DFT results

1. CdPb4S3Se2 (I4/mmm, #139): rev-vdW-DF2 electron band mass 0.29 m_e
2. ZnAl4As4Se (R3m, #160): vdW-DF (remark: doubtful) electron band mass 0.36 m_e
3. UBi2O6 (P-3m1), +1% biaxial strain in the (0001) plane: PBEsol electron band mass 4.31 m_e
4. ScOI (C2/m, #12), (100) biaxial strain, ε = -1%: LDA electron band mass 1.58 m_e
5. wurtzite BeO (P63mc, #186): r2SCAN+rVV10 electron band mass 0.58 m_e
6. AgCNS (C2/c, #15): PBEsol (remark: doubtful: it relaxed to a cell whose proportions differ from the given one's by over 8%) electron band mass 0.56 m_e
7. Cs2Na2HfSe4 (cesium sodium hafnium selenide) (C222, #21): AM05 electron band mass 0.44 m_e
8. In3GaAl6As6Sb4 (C2, #5): r2SCAN electron band mass 0.09 m_e
9. CH7N7O4 (Pc), +1.5% biaxial strain in the (001) plane, other dimensions held: r2SCAN+D3(BJ) (remark: doubtful) electron band mass 7.10 m_e
10. Cd3Be2S5 (cadmium beryllium sulfide) (Imm2, #44): r2SCAN electron band mass 0.24 m_e
11. TeO3 (R-3c), -0.8% uniaxial strain along [0001]: PBEsol electron band mass 0.50 m_e
12. InSc3N4 (indium scandium nitride) (Imm2, #44): LDA electron band mass 0.59 m_e
13. C6H2Cl2N2O (P212121, #19): HSE06+D3(BJ) electron band mass 3.96 m_e
14. Ba2HgMoO6 (barium mercury molybdenum oxide) (I4/m, #87): r2SCAN electron band mass 0.39 m_e
15. GaSbSe (Cm), at 4 GPa: r2SCAN+rVV10 electron band mass 0.49 m_e
16. Cd4GeSiO8 (P2/m, #10), (010) biaxial strain, ε = +1.6%: MGGAC electron band mass 0.21 m_e